Computed values

| crystal | space group | case | method | result |
|---|---|---|---|---|
| ordered InSe0.75S0.25 | Cm | atomically thin sheet, 2 layers | r²SCAN+D3(BJ) | average nearest-neighbor distance 2.599 Å; vertical distance between the top and bottom atoms 13.78 Å; average interlayer distance d 8.404 Å |
| InAu3 | Pmmn | (001) facet, 10.2 Å film | DFT (LDA) | average nearest-neighbor distance 2.819 Å; geometric slab thickness excluding atomic radii 8.357 Å; minimum atomic pair distance r_min 2.805 Å |